Ga2B3N3As2 in Cm, pressurized to 2 GPa
functional: MACE-MPA-0 (machine-learned potential)
mean atomic volume: 11.1 Å³ per atom